First-principles data

1. tetragonal Mg2La2Sb2As [I4/mmm]: DFT-PBEsol N(E) within ~0.2 eV of EF 0.388 states/eV per atom, shear modulus (VRH average) 32.42 GPa, modulus of elasticity (Hill average) 81.08 GPa, elastic constant C11 117.8 GPa, elastic constant C12 30.12 GPa, elastic constant C13 19.63 GPa
2. tetragonal CaCoNiSi2 [I-4m2]: DFT-HSE06 (remark: doubtful: a missing or small moment may come from starting with too little spin, or none) N(E) within ~0.2 eV of EF 0.484 states/eV per atom